Calculated properties

formula & case & theory & remark & transition level above valence band of amorphous In2O3 (+2/0) [eV] \\
\hline
V_O near the a-HfO$_2$/a-In$_2$O$_3$ interface & 1.3 Å into the amorphous In2O3 from interface 1, at a site bonded to 1 Hf + 3 In & TASK & one site in one model; one charge is only metastable; the glass itself may hold the carrier; a nearby site is lower; a lower state of another sort isn't counted; not converged with the cell's size; a lower structure may be missing; the same calculation in HSE06 missed its lab check & 2.57 \\